SiO2(101) (α-cristobalite) with a surface hydroxyl density of 4.9 nm⁻² in the form of single silanols, etch step (*O)2(*S)SiF + HF(g) + HF(g) → (*O)(*S)SiF2 + *OH + HF(g) (HF breaking the Si-O back bond, with a second HF as the proton's relay; S in place of one of the site's O neighbours), 1.63 nm² surface cell / ωB97M-V//r2SCAN+rVV10 (remark: not checked against measurements; a better way to the gas may need less) / energy to desorb the gaseous product: 0.56 eV